Calculated properties

We ran r²SCAN+rVV10 on BMe3 adsorbed on bare CoSi2(111), ending in a Si-Co-Si trilayer (coverage 0.91 per nm², intact) and found that its shortest nonbonded C···Si distance between adsorbate C and surface Si is 3.71 Å.
We ran r²SCAN+rVV10 on C2H4 on Si(110) whose top Si atoms each carry one H (coverage 0.80 per nm², intact) (remark: at best metastable, as a reacted form is lower in r2SCAN+rVV10) and found that its shortest nonbonded C···Si distance between adsorbate C and surface Si is 3.80 Å, its largest adsorption-induced change in C-H bond length is 0.001 Å and its largest-magnitude change in C-C bond length on adsorption (signed) is 0.000 Å.